Calculated properties

* Sn₃ZrTe₈ (R-3m): r2SCAN+rVV10 (remark: doubtful: it includes the strain energy of another functional's geometry) enthalpy of formation -0.3 eV/atom
* In₂Zn₂NiPdZr₂ (P-4m2): r2SCAN enthalpy of formation -0.4 eV/atom
* Sc4Ag4Al3In (Imm2): LDA (remark: doubtful: it includes the strain energy of another functional's geometry) enthalpy of formation -0.4 eV/atom
* AlNaCs₂H₆ (Fm-3m): PET-MAD-S 1.6+D3(BJ) (machine-learned potential) enthalpy of formation -0.3 eV/atom
* AgBiSeS (P3m1): LDA enthalpy of formation -0.2 eV/atom
* CsHgBrI2 (P21/m): LAK (remark: doubtful: it includes the strain energy of another functional's geometry) enthalpy of formation -1.1 eV/atom
* Al₃GaBAs₅ (R3m): PBEsol+D3(BJ) (remark: doubtful: it includes the strain energy of another functional's geometry) enthalpy of formation -0.1 eV/atom
* Ag₃Mg (P6₃/mmc): LDA (remark: doubtful: it includes the strain energy of another functional's geometry) enthalpy of formation -0.2 eV/atom
* SnRhMnTi (F-43m): r2SCAN enthalpy of formation -0.4 eV/atom
* Ta₂Ba₃O₈ (R-3m): HSE06 (remark: doubtful: it includes the strain energy of another functional's geometry) enthalpy of formation -3.1 eV/atom
* TiScP₂ (P4/mmm): PBEsol enthalpy of formation -1.3 eV/atom
* Al₃BN₂P₂ (P3m1): RPA@r2SCAN enthalpy of formation -0.8 eV/atom
* HfAgNiCu (Pmmm): r2SCAN+rVV10 enthalpy of formation 0.0 eV/atom
* Ir₂Mg (Fd-3m): r2SCAN+SOC enthalpy of formation -0.2 eV/atom
* Cd₃BeSeTe₃ (R3m): SevenNet-0 (machine-learned potential) enthalpy of formation -0.4 eV/atom
* AlGaSe2 (Cm): rVV10 enthalpy of formation -0.6 eV/atom
* PbMn₄Sr₂Ge₃ (Amm2): r2SCAN (remark: doubtful: it relaxed to a cell whose proportions differ from the given one's by over 8%) enthalpy of formation -0.4 eV/atom
* Zn₂HgMgTe₄ (P3m1): AM05 enthalpy of formation -0.4 eV/atom
* WTi₂C₂Si (P6₃mc): N12 enthalpy of formation -0.7 eV/atom
* cubic magnesium metasilicate perovskite: SCAN enthalpy of formation -2.7 eV/atom [measured: MgSiO3 (enstatite, Pbca): formation enthalpy -1545 kJ/mol, or -3.2019 eV/atom (298 K)]
* Zn₂HgCdTe₄ (R3m): r2SCAN+D3(BJ)-ATM enthalpy of formation -0.4 eV/atom
* Ti4CoCu3 (P4mm): MACE-MPA-0 (machine-learned potential) enthalpy of formation -0.1 eV/atom
* LaCuIn2Si (Imm2): WC (remark: doubtful: it includes the strain energy of another functional's geometry) enthalpy of formation -0.3 eV/atom
* CaLiSn (I4/mmm): PBEsol+D3(BJ) (remark: doubtful: it includes the strain energy of another functional's geometry) enthalpy of formation -0.5 eV/atom
* Cd₃MgTe₂SSe (Pm): MS1 enthalpy of formation -0.7 eV/atom
* PdV₅ (Cmmm): LDA enthalpy of formation -0.1 eV/atom
* Cs₂SiCl₆ (Fm-3m): LDA enthalpy of formation -1.8 eV/atom
* Ru₂YLaSi₂ (P4mm): rev-vdW-DF2 enthalpy of formation -0.7 eV/atom
* In7SnPb (P312): r2SCAN enthalpy of formation 0.0 eV/atom
* ZnMoNb₂ (P4/mmm): PBEsol enthalpy of formation -0.1 eV/atom
* IrTaSi (F-43m): vdW-DF-C09 (remark: doubtful: it includes the strain energy of another functional's geometry) enthalpy of formation -0.7 eV/atom
* TiO (titanium monoxide) (P-6m2): PBEsol enthalpy of formation -2.6 eV/atom [measured: TiO (cubic, Fm-3m): formation enthalpy -519.7 kJ/mol (298 K)]